thermal ALD of MoSi2 on Si-terminated hexagonal MoSi2(10-11) from MoF5, then SiH3Cl (doses: 10 Pa for 2 s then 100 Pa for 10 s, with 5 s purges) was studied in a mean-field microkinetic model on rev-vdW-DF2 (worse than guessing on published processes) (remark: this model missed its lab check; some by-products' volatility is assumed; saturation is unsure, as dense layers rebuild the surface; no growth of MoSi2; that may be false, as this functional puts deposition too far uphill), where its net areal density of Mo atoms added per cycle at 200 °C equals 0.0097 atoms/nm². thermal ALD of Mo on Mo(111) from Mo(N(CH3)2)4, then HCOOH (doses: 10 Pa for 2 s then 100 Pa for 10 s, with 5 s purges) was studied in a mean-field microkinetic model on optB88-vdW//rev-vdW-DF2 (worse than guessing on published processes) (remark: this model missed its lab check; the model has no sink for the precursor's carbon, so any that stays limits growth; saturation is unsure, as dense layers rebuild the surface; self-limited growth, with solid C favoured), where its net areal density of Mo atoms added per cycle at 200 °C equals 0.90 atoms/nm², its net areal density of Mo atoms added per cycle at 300 °C equals 0.60 atoms/nm² and its net areal density of Mo atoms added per cycle at 400 °C equals 0.85 atoms/nm². Within a mean-field microkinetic model on rev-vdW-DF2 (worse than guessing on published processes), thermal ALD of Mo5Si3 on Si-terminated Mo5Si3(110) from Mo(N(CH3)2)4, then SiH2I2 (doses: 10 Pa for 2 s then 100 Pa for 10 s, with 5 s purges) (remark: this model missed its lab check; growth from the precursor alone may be false; the model has no sink for the precursor's carbon, so any that stays limits growth; some by-products' volatility is assumed; no growth of Mo5Si3, with solid C favoured; that may be false, as this functional puts deposition too far uphill; the precursor alone deposits more if its residues can form a compound) is found to have a net areal density of Mo atoms added per cycle at 300 °C of 0.060 atoms/nm² and a net areal density of Si atoms added per cycle at 300 °C of 0.12 atoms/nm². thermal atomic layer deposition of Mo3Si on Si-terminated Mo3Si(110) using Mo((CH3)3CN)2(N(CH3)2)2 followed by SiH3Cl (doses: 10 Pa for 2 s then 100 Pa for 10 s, with 5 s purges) was studied in a mean-field microkinetic model on r2SCAN+rVV10//rev-vdW-DF2 (worse than guessing on published processes) (remark: this model missed its lab check; growth from the precursor alone may be false; the model has no sink for the precursor's carbon, so any that stays limits growth; some by-products' volatility is assumed; saturation is unsure, as dense layers rebuild the surface; no growth of Mo3Si, with solid Si3N4 favoured; that may be false, as this functional puts deposition too far uphill; not yet steady), where its net areal density of Mo atoms added per cycle at 100 °C equals 0.0089 atoms/nm² and its net areal density of Si atoms added per cycle at 100 °C equals 0.018 atoms/nm². Within a mean-field microkinetic model on RPBE//rev-vdW-DF2 (worse than guessing on published processes), thermal ALD of Mo2N on Mo/N-terminated β-Mo2N(001) from Mo(N(CH3)2)4, then (CH3)2NNH2 (doses: 10 Pa for 2 s then 100 Pa for 10 s, with 5 s purges) (remark: this model missed its lab check; the model lacks some of a nitride's states, so a lack of growth may be false; the model has no sink for the precursor's carbon, so any that stays limits growth; saturation is unsure, as dense layers rebuild the surface; no growth of Mo2N, with solid Mo2C favoured; that may be false, as this functional puts deposition too far uphill) is found to have a net areal density of Mo atoms added per cycle at 100 °C of 0.00 atoms/nm², a net areal density of N atoms added per cycle at 100 °C of 0.00 atoms/nm², a net areal density of Mo atoms added per cycle at 200 °C of 0.00 atoms/nm² and a net areal density of N atoms added per cycle at 200 °C of 0.0054 atoms/nm².